Simulation summary

When the Ir-Rh-Al compound IrRh5Al8 [No. 10] is calculated with DFT-r2SCAN, the mean separation ⟨d⟩ between iridium and its 11 closest neighbors is 2.694 Å and the mean separation ⟨d⟩ between rhodium and its 11 closest neighbors is 2.663 Å.